First-principles data

H-terminated Si(100)-(2×1) (one H per dimer atom) after addition of 0.8 HCl per nm², recoil ejection of SiH2 from the surface, 1.18 nm² cell, 0 K, initial velocity along the outward normal given to the whole SiH$_2$ unit, which is anchored by 2 Si-Si bonds and whose Si sits 1.78 Å below the top atom by r2SCAN+rVV10 on r2SCAN geometries (remark: the same calculation in r2SCAN missed its lab check on differences between elements' cohesive energies) → ΔE for removal of neutral SiH$_2$ to infinity (all atoms frozen) 5.17 eV